Computed values

| compound | space group | theory | remark | highest zone-center phonon [cm-1] |
|---|---|---|---|---|
| Au5Ge | R32 | r2SCAN meta-GGA | without LO-TO splitting | 137 |
| Fe2Au6Ni | C2/m | MACE-MPA-0 (machine-learned potential) | without LO-TO splitting | 176 |
| IrPtGe2Si2 | R-3m | MACE-MPA-0 (machine-learned potential) | without LO-TO splitting | 286 |
| CoPdS2 | P-6m2 | MACE-MPA-0 (machine-learned potential) | without LO-TO splitting | 408 |